CeCo3Si2 in P6/mmm, #191 by PBE -> ρ_calc 7.39 g cm⁻³, energy above the convex hull of competing phases 22 meV/atom, cohesive energy 5.40 eV per atom, density of states at the Fermi level 0.71 per eV per atom
CsLiPt in P4/nmm, #129 by r2SCAN -> ρ_calc 6.85 g cm⁻³, cohesive energy 2.87 eV per atom
EuIrGa2 in Cmcm, #63 by r2SCAN -> ρ_calc 10.02 g cm⁻³, energy above the convex hull of competing phases 17 meV/atom, cohesive energy 4.43 eV per atom, density of states at the Fermi level 0.76 per eV per atom
Ta2RuB2 in P4/mnc, #128 by PBE -> ρ_calc 13.51 g cm⁻³, energy above the convex hull of competing phases 30 meV/atom, cohesive energy 7.78 eV per atom, density of states at the Fermi level 0.49 per eV per atom
LiMgBO3 in C2/c, #15 by r2SCAN -> ρ_calc 2.64 g cm⁻³, energy above the convex hull of competing phases -8 meV/atom, cohesive energy 5.71 eV per atom
CaCoSi2O6 in C2/c by r2SCAN+rVV10 -> ρ_calc 3.81 g cm⁻³, energy above the convex hull of competing phases 3 meV/atom, cohesive energy 6.21 eV per atom
NiPdF4 in Cmmm, #65 by r2SCAN+U -> ρ_calc 5.30 g cm⁻³, energy above the convex hull of competing phases 20 meV/atom
Hg4SF2 in Pnn2 by r2SCAN+D4 -> ρ_calc 9.88 g cm⁻³, energy above the convex hull of competing phases 51 meV/atom
Cu3Mn4ThO12 in Im-3, #204 by PBE+U -> ρ_calc 6.66 g cm⁻³, density of states at the Fermi level 0.32 per eV per atom
KSnBi in P63mc, #186 by r2SCAN+rVV10 -> ρ_calc 5.37 g cm⁻³, energy above the convex hull of competing phases -6 meV/atom, cohesive energy 2.64 eV per atom, density of states at the Fermi level 0.00 per eV per atom
Tc2OsC in P-6m2, #187 by PBE -> ρ_calc 13.64 g cm⁻³, energy above the convex hull of competing phases 16 meV/atom, cohesive energy 7.56 eV per atom, density of states at the Fermi level 0.49 per eV per atom
Mn5Rh7Sb2 in R-3m by r2SCAN+rVV10 -> ρ_calc 10.02 g cm⁻³, cohesive energy 5.08 eV per atom, density of states at the Fermi level 0.24 per eV per atom